{"formula": "amorphous HfO2 bearing 6.7 OH groups per square nanometer", "case": "surface Hf atom (bonded to 6 O, and to Cl of the adsorbate; 1.4 Å below the adsorbate-free surface's top heavy atom) beside intact adsorbed TaCl5, surface concentration Γ = 0.84 nm⁻²", "xc": "HSE06 ΔSCF on r²SCAN+rVV10 geometries", "remark": "its lab check passed, but had no case like this; one small patch, and a learned potential made the glass; a bond of the surface opens; less sure for a transition metal in a compound", "Hf 4f7/2 binding energy shift relative to the substrate peak [eV]": 0.81}